Simulation summary

Task: estimate the r2SCAN+rVV10 result for the band of the bend of NH bonded to two Si (mixed with the wag of CH2 bonded to C and Si; one mode per cell) at the reacting site after the step N-H* + Si(nPr)(OMe)3 → N-Si(nPr)(OMe)2* + MeOH on β-Si3N4(0001) with 6.0 NH2 and 6.0 NH per nm² (1.5 nm² cell) (remark: the product may have lower forms).
Answer: contrib. of named motion to band 46 %

Task: estimate the r2SCAN+rVV10 result for the band of the rock of CH3 bonded to C (the highest in wavenumber of 3 such; one mode per cell) at the reacting site after the step O-SiMe3* + AlMe2(OiPr) → O-AlMe(OiPr)* + SiMe4 (earlier: SiMe3(NMe2) binds at O-H and loses NMe2 as HNMe2) on α-cristobalite SiO₂(101) with a single-silanol density of 4.9 nm⁻² (1.6 nm² surface cell) (remark: the product may have lower forms).
Answer: contrib. of named motion to band 68 %

Task: estimate the r2SCAN+rVV10 result for the band of the rock of CH3 bonded to N (the highest in wavenumber of 3 such; one mode per cell) at the reacting site after the step SiMe3(NMe2) → SiMe3* + NMe2* on pristine W(110) (1.1 nm² surface cell) (remark: the product may have lower forms).
Answer: contrib. of named motion to band 75 %

Q: What does r2SCAN+rVV10 give for the band of the bend of CH bonded to two C and Ru (mixed with the C-C stretch of CH bonded to two C and Ru; the 4th highest in wavenumber of 6 such; 2 modes per cell) at the reacting site after the step RuCp2 → Ru(C5H5)* + C5H5* on pristine Cu(111) (0.9 nm² surface cell) (remark: the product may have lower forms)?
A: The contrib. of named motion to band is 46 %.

Task: estimate the r2SCAN+rVV10 result for the band of the rock of CH3 bonded to Al (the 2nd highest in wavenumber of 3 such; 4 modes per cell) at the reacting site after the step O-SiMe3* + Al2Me6 → O-Al2Me5* + SiMe4 (earlier: SiMe3(NMe2) binds at O-H and loses NMe2 as HNMe2) on hydroxylated (0001) surface of α-Al₂O₃ at a bridging OH coverage of 15.3 nm⁻² (1.4 nm² surface cell) (remark: the product may have lower forms).
Answer: contrib. of named motion to band 68 %

Task: estimate the r2SCAN+rVV10 result for the band of the twist of CH2 bonded to C and Ru (mixed with the C-C stretch of CH bonded to two C and Pt; bend of CH bonded to two C and Pt; one mode per cell) at the reacting site after the step Pt(MeCp)Me3 → C9H15Pt* + H* (Pt(MeCp)Me3 dissociates at a C-H bond of the ring's methyl) on Ru(0001), with a quarter layer of O in hcp hollows (2×2) (1.0 nm² cell) (remark: the product may have lower forms).
Answer: contrib. of named motion to band 33 %

Q: What does r2SCAN+rVV10 give for the band of the symmetric Hf-O stretch of OH bonded to two Hf (2 modes per cell) at the reacting site after the step O-H* + HfCl4 → O-HfCl3* + HCl on a-HfO₂ (6.7 OH/nm²) (1.2 nm² surface cell) (remark: one small patch, and a learned potential made the glass; the product may have lower forms; less sure, as it couples to atoms that were held)?
A: The contrib. of named motion to band is 80 %.

Q: What does r2SCAN+rVV10 give for the band of the bend of CH bonded to two C and Ru (mixed with the C-C stretch of CH bonded to two C and Ru; the 4th highest in wavenumber of 6 such; 2 modes per cell) at the reacting site after the step RuCp2 → Ru(C5H5)* + C5H5* on bare Al(111) (1.1 nm² cell) (remark: the product may have lower forms)?
A: The contrib. of named motion to band is 50 %.